Computed values

## TaFeO4 (Cmm2)
LAK results
remark: not the ground state
highest spin moment of any atom: 4.203 μB
experiment: TaFeO4 (P42/mnm): ordered moment 2.96 μB (for Fe, 77 K)

## Al3Ga3InP7 (Cm)
PET-OMAD-S (machine-learned potential) results
ΔEf: -0.44 eV per atom